MACE-MPA-0+D3(BJ) (machine-learned potential) predicts that orthorhombic CO2 in Pbcn has an energy relative to the P42/mnm structure of 2.53 meV/atom. r²SCAN+D3(BJ) gives CSe2 in Cmce an energy relative to the P42/mnm structure of -20.40 meV/atom.